Simulation summary

## ordered In0.25Al0.75P [P-43m, #215], Li on the In site (Li_In), an ordered alloy
r2SCAN results
remark: the spin is unsure
unpaired electrons (charge 0): 2
unpaired electrons (charge -1): 1
unpaired electrons (charge -2): 0.0

## ordered Hf0.5Zr0.5O2 [Cmmm, #65], La on the Hf site (La_Hf)
r2SCAN results
unpaired electrons (charge +1): 0.0